Simulation summary

- Sn solute at the Σ3 (112)[1-10] STGB in fcc Rh, Γ = 1/0.71 atoms/nm²: r²SCAN (remark: only its sign was checked against measurements) change in ideal work of separation per segregant atom, Rice-Wang thermodynamic model, segregant at its most favourable site on either fracture surface (negative if embrittling) -1.38 eV, change in the Griffith work of interfacial separation due to the solute (most stable site on either fracture surface) -0.31 J/m²
- 4H-SiC, O-on-C substitution, 4H polytype, charge +2, on the C site with 4 Si at 1.88 to 1.90 Å, atom: Si with 3 C at 1.84 Å and 1 O at 2.00 Å, 2.0 Å from the defect: r²SCAN ΔSCF (remark: such values missed their lab check; the frozen core may make Si's shifts 10 to 20% too large) ΔE_B(Si 2p) relative to the same site in the perfect lattice 1.84 eV, Si 2p core-level shift with respect to the site-averaged pristine bulk value 1.82 eV, Si 2p initial-state CLS vs. the equivalent site in defect-free bulk 1.80 eV, core-hole screening component of the silicon 2p XPS chemical shift vs. the same crystallographic site in the defect-free crystal 0.04 eV
- monoclinic HfO2 (P21/c), As on Hf's site, net spin 0 μB at charge -3 and 1 μB at charge -4: HISS (remark: one charge is never the lowest (negative U); the same atoms are lower as another defect; a lower electronic state was found; it has rearranged away from the named sites; other motions may carry the capture; one vibration describes it poorly; the carrier changes its orbital on the way; the host also self-traps holes; from an extrapolated curve; such barriers missed their lab check, and real ones can be far lower) Marcus activation energy for hole capture by the defect in charge state -4 0.55 eV
- surface reaction IrF6* + AlI2* ⟶ IrF5* + AlFI2* on the Al/Ir-terminated IrAl(110) slab: rev-vdW-DF2 (remark: this method puts whole depositions too far uphill; the surface itself rearranges) energy of reaction with all species adsorbed separately -3.46 eV
- reaction CH3CH* + O* → CH2CH* + OH* on the Ru(0001) surface: RPBE//rev-vdW-DF2 activation energy relative to the separately adsorbed reactants 1.51 eV
- amorphous oxide with a metal composition of In:Ga:Zn = 3:1:1, Zn atom (bonded to 4 O; to 5 O without the defect; 2.57 Å from the defect) at an O vacancy holding one H (charge -1; as H on metal; the missing O was bonded to 2 In and 1 Zn; nearest metals In at 1.6 Å, In at 2.1 Å, In at 2.2 Å, Zn at 2.6 Å and Zn at 3.1 Å): HSE06 on r²SCAN geometries (remark: such values missed their lab check; a learned potential made the glass; it may ionize in a larger cell; metals trap two of the electrons, and in HSE06 such forms are almost never as stable as charge +1; the sign means little, as η is near 1) ⁶⁷Zn quadrupole coupling constant (C_Q) -24.6 MHz
- reaction ReF2(g) + e⁻ → ReF⁺(g) + F(g) + 2e⁻: PBE0-D3(BJ)//ωB97X-D3(BJ) (remark: not checked against measurements) 0 K thermochemical threshold energy 13.51 eV
- SiMe(OMe)3 adsorbed on bare Cu(111), molecular adsorbate, areal density 1.14 nm⁻²: r²SCAN+rVV10 shortest interfacial O-Cu bond, adsorbate O to substrate Cu 2.25 angstrom, largest adsorption-induced change in Si-O bond length 0.022 angstrom, largest adsorption-induced change in C-O bond length 0.022 angstrom, largest adsorption-induced change in Si-C bond length -0.010 angstrom
- bare β-Si3N4(0001), Si atom (bonded to 4 H) of intact adsorbed SiH4, coverage 0.67 per nm²: r²SCAN ΔSCF on r²SCAN+rVV10 geometries (remark: its lab check passed, but had no case like this; the surface is metastable, as it has a lower form; at best metastable, as a reacted form is lower) binding energy E_b of the silicon 2p3/2 level with respect to the vacuum level of the surface without adsorbates (calibrated to one measured line) 106.73 eV, E_B(Si 2p3/2) − E_B(substrate Si 2p3/2) -0.08 eV, initial-state component of the Si 2p3/2 binding energy shift with respect to the substrate line -0.10 eV, Si 2p3/2 core-level shift from the substrate line (final-state part only) 0.02 eV
- isolated neutral Si–Ar atom pair, most stable electronic state found, E = 0 for the dissociated atoms: scalar-relativistic LDA (remark: not checked against measurements) pair interaction energy at an interatomic distance of 0.15 Å 9107.4 eV, pair interaction energy at an interatomic distance of 0.2 Å 5252.1 eV, pair interaction energy at an interatomic distance of 0.25 Å 3299.6 eV, pair interaction energy at an interatomic distance of 0.3 Å 2237.0 eV, pair interaction energy at an interatomic distance of 0.35 Å 1621.0 eV, pair interaction energy at an interatomic distance of 0.4 Å 1184.4 eV
- subsurface boron occupying an interstitial position in Al-terminated theta-CuAl2(001), B coverage of 1.4 atoms/nm², most favorable site 2.15 to 4.3 Å beneath the surface: rev-vdW-DF2 B height above the topmost atoms of the clean surface -3.47 angstrom, nearest-neighbor B–Al distance 2.07 angstrom, nearest-neighbor B–Cu distance 2.36 angstrom, B Bader charge -2.48 e
- ZnInGaO4 (No. 160), As-on-Zn substitution, ordered host, defect in charge state +3: PBEsol (remark: its small supercell probably lowers the symmetry) As–O distance to the 3 nearest O neighbors 1.74 angstrom, As–O stretching force constant for the 3 nearest O neighbors 20.5 eV/Å², As–O distance (4th nearest O atom) 1.76 angstrom, k_stretch(As–O) for the 4th nearest O 16.8 eV/Å², As–O distance (5th nearest O atom) 2.44 angstrom, k_stretch(As–O) for the 5th nearest O -3.1 eV/Å²